Calculated properties

Al₂NiRu [Fm3̄m], platinum substituting for nickel, 1 in every 8 substituted; PBE; unit cell dimension a 5.919 Å; mean dopant-site bond length (CN = 8) 2.611 Å; volume change per atom 1.081 %
(100) NiZrGe₂ surface [Pmn2₁], 7.9 Å thick film; LDA; E_vac − EF 4.30 eV
Cu₂AgNi [P4mm]; MACE-MPA-0 (machine-learned potential); ΔHf 0.11 eV per atom
B2 PtAl [Pm-3m], (110) surface, 10.9 Å film; WC; E_vac − EF 4.95 eV
Bi₂Se [P3̄m1]; AM05 (remark: doubtful); electronic DOS in a window of about ±0.4 eV centered on the Fermi energy 0.572 states/eV per atom
YZnAsO [P4/nmm]; PBEsol (remark: doubtful: it includes the strain energy of another functional's geometry); ΔHf -1.86 eV per atom
(101̄0) wurtzite AlAs surface [P6₃mc], 10.4 Å thick film; PBEsol; EA 3.90 eV; vs experiment: AlAs (F-43m): electron affinity 3.5 eV (approximate value)
(010) TiSi surface [Cmmm], 4.1 Å thick film; LDA; γ_surf 1.35 J m⁻²